Calculations on monoclinic P1 Sb1 [C2/m] with HSE yield a bandgap calculated with spin–orbit coupling (SOC) of 0.00 eV.